Simulation summary

Q: What does r²SCAN give for NbNi6Sb (space group Pmm2)?
A: The average QTAIM atomic volume of Nb is 12.6 Å^3, the average QTAIM atomic volume of Ni is 11.6 Å^3 and the average QTAIM atomic volume of Sb is 16.0 Å^3.

Q: What does r2SCAN+rVV10 give for Cl8NaRbTl2 (space group I-4)?
A: The average QTAIM atomic volume of Rb is 25.6 Å^3, the average QTAIM atomic volume of Na is 10.4 Å^3, the average QTAIM atomic volume of Tl is 20.3 Å^3 and the average QTAIM atomic volume of Cl is 32.9 Å^3.

Task: estimate the r2SCAN+rVV10 result for AgAsKRb (space group Ama2).
Answer: average QTAIM atomic volume of Rb 28.6 Å^3, average QTAIM atomic volume of K 23.5 Å^3, average QTAIM atomic volume of Ag 30.4 Å^3 and average QTAIM atomic volume of As 39.9 Å^3

Q: What does r²SCAN give for La2Ni4Sb3Sn (space group P-4m2)?
A: The average QTAIM atomic volume of La is 22.1 Å^3, the average QTAIM atomic volume of Ni is 15.5 Å^3, the average QTAIM atomic volume of Sn is 21.7 Å^3 and the average QTAIM atomic volume of Sb is 24.5 Å^3.

Task: estimate the r2SCAN+U+rVV10 result for Cl12RbV3 (space group P-3).
Answer: average QTAIM atomic volume of Rb 27.0 Å^3, average QTAIM atomic volume of V 10.1 Å^3 and average QTAIM atomic volume of Cl 34.0 Å^3

Task: estimate the r2SCAN+U result for Fe3Mn2O24P6Ti (space group P1).
Answer: average QTAIM atomic volume of Mn 10.4 Å^3, average QTAIM atomic volume of Fe 7.6 Å^3, average QTAIM atomic volume of Ti 6.7 Å^3, average QTAIM atomic volume of P 2.8 Å^3 and average QTAIM atomic volume of O 15.2 Å^3

Q: What does r2SCAN+U give for BaO6SrWY (space group P2)?
A: The average QTAIM atomic volume of Ba is 22.3 Å^3, the average QTAIM atomic volume of Sr is 17.2 Å^3, the average QTAIM atomic volume of Y is 11.9 Å^3, the average QTAIM atomic volume of W is 9.5 Å^3 and the average QTAIM atomic volume of O is 14.0 Å^3.

Task: estimate the r²SCAN result for CaGe2Pd (space group Immm).
Answer: average QTAIM atomic volume of Ca 13.8 Å^3, average QTAIM atomic volume of Pd 21.7 Å^3 and average QTAIM atomic volume of Ge 21.9 Å^3

Q: What does r²SCAN give for BaIrSn2Ge (space group I4mm)?
A: The average QTAIM atomic volume of Ba is 25.8 Å^3, the average QTAIM atomic volume of Ir is 26.7 Å^3, the average QTAIM atomic volume of Sn is 24.2 Å^3 and the average QTAIM atomic volume of Ge is 23.6 Å^3.

Task: estimate the r²SCAN result for BaLa7Mg5Nb3O24 (space group P1).
Answer: average QTAIM atomic volume of Ba 20.8 Å^3, average QTAIM atomic volume of La 18.1 Å^3, average QTAIM atomic volume of Mg 4.4 Å^3, average QTAIM atomic volume of Nb 8.6 Å^3 and average QTAIM atomic volume of O 13.1 Å^3

Task: estimate the r²SCAN result for Mn3Co4Ge6 (space group Cmm2).
Answer: average QTAIM atomic volume of Mn 11.4 Å^3, average QTAIM atomic volume of Co 11.4 Å^3 and average QTAIM atomic volume of Ge 15.4 Å^3

Q: What does r2SCAN+rVV10 give for BiGaMg (space group F-43m)?
A: The average QTAIM atomic volume of Mg is 7.1 Å^3, the average QTAIM atomic volume of Ga is 27.8 Å^3 and the average QTAIM atomic volume of Bi is 44.0 Å^3.